Computed values

RPBE gives monoclinic Pt-Au compound PtAu<sub>3</sub> (C2/m) (remark: doubtful: it includes the strain energy of another functional's geometry) a formation energy of 0.11 eV/atom.
rev-vdW-DF2 predicts that a 2D slab of 2H-MoTe<sub>2</sub> (layer count 1) has a formation energy of -0.17 eV/atom.
vdW-DF-cx gives a sheet of WMoS3Se (Pm) (1 layer) (remark: doubtful: it includes the strain energy of another functional's geometry) a formation energy of -0.88 eV/atom.
SevenNet-l3i5 (machine-learned potential) predicts that K3SO2 (P3) has a formation energy of -1.05 eV/atom.
r2SCAN+SOC gives rhombohedral indium gallium aluminum phosphide (In<sub>2</sub>GaAl<sub>2</sub>P<sub>5</sub>) (R3m) (remark: doubtful: it includes the strain energy of another functional's geometry) a formation energy of -0.52 eV/atom.
DFT-PBE predicts that rutile O<sub>2</sub>Ti (remark: doubtful: it includes the strain energy of another functional's geometry) has a formation energy of -3.03 eV/atom. When it is measured, the formation enthalpy is -912 kJ/mol (rutile, 298 K).
DFT-r2SCAN predicts that cubic cesium cadmium mercury fluoride (Cs<sub>2</sub>CdHgF<sub>6</sub>) (Fm-3m) (remark: doubtful: it includes the strain energy of another functional's geometry) has a formation energy of -2.46 eV/atom.
DFT-r2SCAN predicts that rhombohedral cesium lutetium sulfide (CsLuS<sub>2</sub>) (R-3m) has a formation energy of -2.09 eV/atom.